Formula, Space group, System, Functional, Remark, Superconducting critical temperature Tc at a hole concentration of 0.05 per atom in r2SCAN [K], "Superconducting critical temperature Tc at a hole doping of 0.05 per atom (anisotropic theory, r2SCAN) [K]", "λ (r2SCAN, 0.05 holes/atom)", "Allen–Dynes log-average phonon frequency (0.05 holes/atom, r2SCAN) [meV]"
Sr4In2S5, "R-3m, #166", "carriers: holes, per-atom: 0.05", DFT (r2SCAN), -, 0.3, 0.3, 0.37, 12.8
AgBiSnSe3, P3m1, "carriers: holes, per-atom: 0.05", DFT (r2SCAN), the doped crystal may be unstable, 4.2, 4.6, 0.76, 8.8
NaAg3Sc4S8, "R-3m, #166", "carriers: holes, per-atom: 0.05", DFT (r2SCAN), -, 3.0, 3.0, 0.79, 6.6
PbSb2Te4, "R-3m, #166", "carriers: holes, per-atom: 0.05", DFT (r2SCAN), -, 0.3, 0.4, 0.41, 7.5
Pb2HgSe3, "R3m, #160", "carriers: holes, per-atom: 0.05", DFT (r2SCAN), -, 0.5, 0.6, 0.46, 6.5
HgSn2Se3, "R3m, #160", "carriers: holes, per-atom: 0.05", DFT (r2SCAN), -, 4.2, 4.5, 0.81, 8.0
GaAlP2, Cm, "carriers: holes, per-atom: 0.05", DFT (r2SCAN), -, 7.5, 7.9, 0.72, 19.0